Computed values

We ran transition-state theory on RPBE with PBEsol's prefactor on one Ru adatom on Ru(0001) with substitutional Co at x = 0.25 in the first atomic layer (remark: not checked against measurements; the added element's arrangement is assumed) and found that its single-path hopping rate in the most favorable direction at 25 °C is 560 s⁻¹, its single-path hopping rate in the most favorable direction at 100 °C is 52000 s⁻¹, its single-path hopping rate in the most favorable direction at 250 °C is 9.2e+06 s⁻¹ and its single-path hopping rate in the most favorable direction at 400 °C is 1.6e+08 s⁻¹.
When the reaction [C4H6O2]H* + RuO4 → [C4H6O2]ORuO2(OH)* at a full inhibitor layer of butanoic acid (bound by nPrCOOH + NH2* → C4H7O2* + NH3; 4.3 per nm²), less one molecule per cell, on amorphous Si₃N₄ surface with 4.3 NH₂ nm⁻² and 4.3 NH nm⁻² (1.16 nm² of surface per supercell) is calculated with optB88-vdW//r2SCAN+rVV10 (remark: not checked against measurements; its edge-sharing tetrahedra may be unusually reactive; one patch of a glass that a learned potential made; the slab has a lower form), the apparent activation energy relative to the separated reactants is 0.57 eV, the activation barrier from the adsorbed state is 1.12 eV and the reaction energy from the separated reactants to the adsorbed products is -0.86 eV.
We ran HISS on the F-terminated Ge dangling bond (Ge2O≡Ge-F) near the Al₂O₃/Ge(001) interface (0.8 Å into the germanium from its upper (001) interface with Al₂O₃ (interface 1)) (remark: one site in one model; shallow levels aren't counted; a lower structure may be missing; the passivant also bonds to other atoms) and found that its q for all E_F within the Ge band gap is 0.00 e.
We ran HSE06 on r2SCAN geometries on a Zn atom (bonded to 4 O; 3.90 Å from the defect) at an O vacancy (charge 0; the missing O was bonded to 1 Ga and 2 Zn; nearest metals Zn at 1.4 Å, Ga at 1.5 Å, Zn at 2.2 Å, Ga at 3.2 Å and Ga at 3.5 Å) in Ga-Zn-O in the amorphous phase (Ga:Zn at. ratio 1:2) (remark: such values missed their lab check; a learned potential made the glass) and found that its ⁶⁷Zn quadrupolar coupling constant C_Q is 30.8 MHz.
When the reaction O-H* + Ru(acac)3 → O-Ru(acac)2* + Hacac (Ru(acac)3 = tris(acetylacetonato)ruthenium) at a full inhibitor layer of acetic acid (bound by AcOH + OH* → C2H3O2* + H2O; 3.4 per nm²) on a-SiO₂ with a surface OH coverage of 4.1 per nm² (1.45 nm² supercell, gas pressure 10 Pa) is calculated with transition-state theory on HSE06-D3(BJ)//r2SCAN+rVV10 (remark: not checked against measurements; an unconfirmed saddle; crowded by its periodic images; one patch of a glass that a learned potential made; the slab has a lower form; with estimated vibrations), the Arrhenius activation energy at 250 °C, relative to the adsorbed state is 2.59 eV and the log10 of the surface reaction rate constant relative to the adsorbed state, k in s⁻¹, T = 250 °C is -14.4.
We ran r2SCAN on the 9 non-hydroxyl O atoms (those within 4 Å of the defect) at interstitial H (charge +1; as a hydroxyl; nearest metals Zn at 2.6 Å, In at 2.6 Å, In at 2.7 Å, Ga at 3.4 Å and Ga at 3.4 Å) in amorphous InGaZnO4 (cooled at 270 K/ps) (remark: not checked against measurements; a learned potential made the glass; without the cell's charged background, about 0.2 eV higher per unit of positive charge) and found that its mean initial-state ΔE_B(O 1s) relative to the same atoms with no defect is 0.14 eV.
When gaseous Cr(PF3)3 is calculated with ωB97M(2)//PBE0-D3(BJ) (remark: a ground state's spin is unsure), the energy of the singlet relative to the quintet is -85.0 kJ/mol and the E(S=1) − E(S=2) is 25.0 kJ/mol.
When the gas-phase ion-pair formation e⁻ + nHexNH2 → CH3CH2CH2CH2CH2CH2NH⁺ (rearranged) + H⁻ + e⁻ (parent molecule: hexylamine) is calculated with r2SCAN-D4//ωB97X-D3(BJ) (remark: not checked against measurements), the thermodynamic energy threshold E_thr at 0 K is 8.55 eV.
When gaseous IrH2Cl2 (name: dichlorodihydridoiridium) is calculated with ωB97M-V//ωB97X-D3(BJ), the spin multiplicity of the ground state is 2.
We ran ωB97M-V//ωB97X-D3(BJ) on the gas-phase ligand exchange Cu(dmap)2 + Si2H6 → CuH(dmap) + CH3N(CH3)CH2CH(CH3)OSiH2SiH3 (dmap: 1-dimethylamino-2-propoxide) (remark: not checked against measurements) and found that its enthalpy of reaction at 298 K is 50.7 kJ/mol, its reaction free energy ΔG at 100 °C and 1 bar is 37.9 kJ/mol, its reaction free energy ΔG at 200 °C and 1 bar is 34.3 kJ/mol, its reaction free energy ΔG at 300 °C and 1 bar is 30.7 kJ/mol and its reaction free energy ΔG at 400 °C and 1 bar is 27.0 kJ/mol.
When the gas-phase DI process e⁻ + Mn(CO)₄ → 2e⁻ + Mn(CO)₃⁺ + CO is calculated with r2SCAN-D4//ωB97X-D3(BJ) (remark: not checked against measurements; a ground state's spin is unsure), the thermodynamic energy threshold E_thr at 0 K is 8.97 eV.
When C on Si's site next to Pt on Si's site in diamond cubic Si (Fd-3m) (charge 0, C3v symmetry, local vibrational mode: the highest of 2, 2-fold degenerate) is calculated with r2SCAN, the fraction of the mode's kinetic energy localized on the defect's C atom is 0.77, the fraction of the mode's kinetic energy on a Si atom 1.94 Å from the defect's C atom is 0.08, the mode KE fraction on one Si at 1.96 Å from defect C (higher of 2 values) is 0.07 and the kinetic energy fraction of the mode localized on the smaller contributor of the 2 Si neighbors at 1.96 Å from the defect C is 0.07.
When the aqueous cleavage of the Ti-N bond of Ti(OH)3-NH2 (a cluster model of the oxidised surface of a nitride of Ti) by H2O2 (keeping its O-O bond) (3 further explicit waters, etchant at 1 mol/L, a path on which the metal first binds the new group) is calculated with ωB97M-V/C-PCM//B3LYP-D4 (remark: this method missed its lab check; the change with temperature is unreliable; the metal has fewer neighbors than in many solids, so may react far more easily than its film; the metal may hold too few waters; ωB97M-V's barriers on metals are below measured ones), the base-10 logarithm of the per-bond Eyring rate in s⁻¹ at 80 °C and an etchant concentration of 1 mol L⁻¹ is 3.7.
We ran r2SCAN-D4//ωB97X-D3(BJ) on the gas-phase ion-pair formation e⁻ + GeH3(NMe2) → GeH2(NMe2)⁺ + H⁻ + e⁻ (remark: not checked against measurements) and found that its thermodynamic energy threshold E_thr at 0 K is 9.06 eV.
When face-centered cubic Ir(100) with one adsorbed Al atom in each surface cell (periodic surface cell of 118 Å²) is calculated with r2SCAN + Boltzmann transport (remark: this method missed its lab check), the non-specularity 1 − p of electron scattering (0 if specular) is 0.385, the slope of film resistivity versus inverse thickness per surface, thick-film limit is 2.85 μΩ cm nm, the diffuse scattering cross-section per defect, σ_diff is 14.0 Å² and the rise in ρd above the clean-surface value, normalised to one defect per nm² is 1.04 μΩ cm nm.
We ran LAK on r2SCAN geometries on an O atom (bonded to 2 In and 2 Zn at 1.98 to 2.17 Å) (the higher in coupling of 2 such) in amorphous 5:1:3 indium-gallium-zinc oxide (defect-free, melt-quenched sample 1) (remark: such values missed their lab check; a learned potential made the glass) and found that its ¹⁷O C_Q is 2.00 MHz.
We ran DD-PBE0 on HSE06 geometries on a vacancy of Ga next to a vacancy of O in beta-Ga2O3 (C2/m) (charge 0, spin 1/2, on the Ga site with 4 O at a mean 1.84 Å and the O site with 3 Ga at a mean 1.91 Å, about Cs symmetry, nucleus: O with 4 Ga at 1.89 to 2.14 Å, 2.71 Å from the atom with the most spin, mean of 2 alike) and found that its isotropic hyperfine parameter a for ¹⁷O is -5.41 MHz, its oxygen-17 anisotropic hyperfine constant b, defined by A∥ = a + 2b is -4.10 MHz, its ¹⁷O nuclear quadrupole coupling e²Qq/h is -2.14 MHz and its N↑ − N↓ in the atom's Voronoi cell is 0.021 electrons.
When the reaction SiH3N(CH3)2* → SiH2N(CH3)2* + H* on Si-terminated IrSi(011) (axes b < a < c) is calculated with harmonic transition-state theory on rev-vdW-DF2 (remark: this method missed its lab check on barriers; it probably has a faster way to split; the saddle is mainly another motion than the bond's breaking), the log10 of the reverse rate constant in s⁻¹ at 300 °C, per site at unit coverages is -1.0 and the log10 of the reaction probability per incident gas molecule at 300 °C is 0.0.
We ran ωB97M-V//ωB97X-D3(BJ) on the gas-phase dissociative ionization e⁻ + WF3 → WF2 + F⁺ + 2 e⁻ (remark: not checked against measurements; a ground state's spin is unsure) and found that its thermodynamic energy threshold E_thr at 0 K is 22.54 eV.
We ran r2SCAN on the H interstitial in tetragonal rutile SnO₂ (at the energy minimum of the migration path) (remark: not checked against measurements) and found that its Ω_rel for q = +1 with E_F at the valence-band maximum is 2.0 Å³ and its relaxation volume at charge +1, Fermi level at the bottom of the conduction band is 10.6 Å³.
We ran LAK on ScPtGa (No. 62) (structure optimized with r2SCAN, axes chosen so that c > a > b) and found that its ρ₀λ product along a (constant mean free path approximation) is 9.78 ×10⁻¹⁶ Ω m², its ρλ along the b axis at constant λ is 13.7 ×10⁻¹⁶ Ω m², its resistivity–mean free path product for transport along c, constant-λ approximation is 22.9 ×10⁻¹⁶ Ω m² and its constant-mean-free-path ρλ (harmonic mean over the three principal axes) is 13.7 ×10⁻¹⁶ Ω m².
When an ordered alloy with cadmium at a site fraction x = 1/8 on the aluminum sublattice of AlN (No. 186) (hexagonal wurtzite, P3m1-symmetric Al₇CdN₈ cell with no net charge, stretched along [0001], free of lateral and shear stress) is calculated with PBEsol (remark: not checked against measurements; earlier instabilities weren't tested; the crystal gives way abruptly), the ideal tensile strength σ_ideal at the first Cauchy stress maximum is 33.5 GPa and the engineering strain at the peak of the tensile stress–strain curve is 14.4 %.
When a silicon dangling bond with three silicon back bonds near the interface of HfO₂ on SiO₂/Si(001) (0.6 Å into the Si from interface 4, the lower (001) face of Si against SiO2, total charge 0, reaction: Si• + NH3 → Si-NH2 + H) is calculated with r2SCAN + transition-state theory with a kT/h prefactor (remark: one path at one site in one model; the released atom ends up bonded, not free; the bonds that change differ from those named; not checked against measurements), the log₁₀ of the forward reaction rate (s⁻¹) including zero-point energy at 125 °C is -1.0 and the log₁₀ of the forward reaction rate (s⁻¹) including zero-point energy at 400 °C is 4.9.
We ran LDA on a 5-layer stack of WSe2 in AbA BcB CbC AcA CbC stacking (stacking sequence read from the bottom up, capital letters denote anions) (remark: not checked against measurements) and found that its a (fixed at the monolayer value) is 3.252 Å, its ΔV (top vacuum − bottom vacuum) is -67.5 mV and its out-of-plane polarization P_2D (positive upward) is -0.598 pC/m.
We ran PBEsol on carbon at the [11̄0] tilt Σ3 (112) symmetric coincidence-site-lattice grain boundary in BCC Mo (solute coverage of one atom per 0.73 nm²) (remark: the same calculation in r2SCAN missed its lab check) and found that its energy change on moving the solute from an interstitial site in bulk Mo to the most stable segregation site is -1.33 eV.
When the gas-phase dissociative ionization e⁻ + SiMeCl2 → SiCl2⁺ + CH3 + 2 e⁻ is calculated with B2GP-PLYP-D3(BJ)//ωB97X-D3(BJ) (remark: not checked against measurements), the thermodynamic energy threshold E_thr at 0 K is 11.53 eV.
We ran PBEsol on wurtzite AlN with Sc on 27.1% of the cation sites ((0001) film at -1% biaxial strain, one quasi-random Al35Sc13N48 cell) (remark: the same calculation in r2SCAN+rVV10 missed its lab check) and found that its basal-plane high-frequency permittivity ε_∞,11, 3 ∥ c is 5.24 and its high-frequency relative permittivity ε_∞ along c is 5.50.
When the Ge–Tc pair (neutral atoms, isolated) (head-on approach along the lowest potential curve found, at the stated c.m. energy) is calculated with scalar-relativistic LDA (remark: not checked against measurements), the internuclear separation at closest approach for E = 1 eV is 1.693 Å, the internuclear separation at closest approach for E = 3 eV is 1.642 Å, the internuclear separation at closest approach for E = 10 eV is 1.520 Å, the internuclear separation at closest approach for E = 30 eV is 1.335 Å, the internuclear separation at closest approach for E = 100 eV is 1.083 Å and the internuclear separation at closest approach for E = 300 eV is 0.845 Å.
We ran r2SCAN+rVV10 on a w-AlN(0001) capacitor (Pt(111) electrodes, shorted, V = 0) (16 cation planes in the film, lattice mismatch taken up by straining the fcc platinum, sharp-interface monodomain model) (remark: this method missed its lab check; an electrode reconstructed; includes any change in the interface's bonding) and found that its change in electron barrier height on polarisation reversal (pointing away from the electrode minus towards it) is 0.00 eV, its thick-film-scaled ΔΦ_B for electrons (P away from electrode − P toward electrode) is 0.00 eV and its effective electrode screening length (λ_eff) is 0.000 Å.
When the reaction Si-CH3 + H2S → Si-SH + CH4 of one molecule with one Si-CH3 bond in amorphous carbon-doped silicon oxide (SiCOH) with a methyl/Si molar ratio of two thirds (represented by Si₂₇C₁₈O₄₅H₅₄) (transition state for one representative 1.85 Å Si–C bond, attacked Si coordinated by 3 O and 1 C, leaving C by 3 H and 1 Si at 108°, 112° and 113° to that bond) is calculated with r2SCAN+rVV10 (remark: the glass is a bond-switching model), the partial charge of the attacked silicon from Bader analysis is 3.14 e, the q_Bader(leaving C) is -0.52 e, the net Bader charge on the reacting molecule's S is -0.53 e and the Bader charge on the transferred H atom is 0.07 e.
When the gas-phase dissociation HfCp(NH2)⁺ → Hf(NH2) + Cp⁺ is calculated with ωB97M-V//ωB97X-D3(BJ) (remark: not checked against measurements), the ΔE_diss(0 K) is 6.62 eV.
We ran r2SCAN on amorphous SiOCN with 11% H and one added Mo atom (q = +3, E_F = E_g/2 above the VBM, average of the lowest-energy sites of all cells) (remark: not checked against measurements; the glass is a bond-switching model; the glass settled further in some cells) and found that its formation energy in the Mo-rich limit (bulk Mo reference) is 7.93 eV and its incorporation energy relative to an isolated Mo atom is 2.32 eV.